DFT results

isolated system of one neutral phosphorus atom and one neutral technetium atom, classical trajectories on the repulsive branch of the lowest potential curve found, at the stated c.m. energy; scalar-relativistic MP2 (remark: not checked against measurements); diffusion cross section at 100 eV: 3.68 Å²; diffusion cross section at 300 eV: 2.30 Å²; diffusion cross section at 1000 eV: 1.15 Å²; diffusion cross section at 3000 eV: 0.555 Å²
an isolated pair of neutral Rb and Y atoms, lowest electronic state found, classical scattering by the repulsive part of the potential, by centre-of-mass energy; scalar-relativistic r2SCAN (remark: not checked against measurements); diffusion cross section at 100 eV: 5.21 Å²; diffusion cross section at 300 eV: 3.11 Å²; diffusion cross section at 1000 eV: 1.59 Å²; diffusion cross section at 3000 eV: 0.830 Å²
isolated system of one neutral nitrogen atom and one neutral lanthanum atom, classical trajectories on the repulsive branch of the lowest potential curve found, at the stated c.m. energy; scalar-relativistic CCSD(T) (remark: not checked against measurements); diffusion cross section at 100 eV: 2.99 Å²; diffusion cross section at 300 eV: 1.82 Å²; diffusion cross section at 1000 eV: 0.871 Å²; diffusion cross section at 3000 eV: 0.394 Å²
isolated system of one neutral sodium atom and one neutral rubidium atom, classical trajectories on the repulsive branch of the lowest potential curve found, at the stated c.m. energy; scalar-relativistic LDA (remark: not checked against measurements); diffusion cross section at 100 eV: 3.38 Å²; diffusion cross section at 300 eV: 1.87 Å²; diffusion cross section at 1000 eV: 0.919 Å²; diffusion cross section at 3000 eV: 0.414 Å²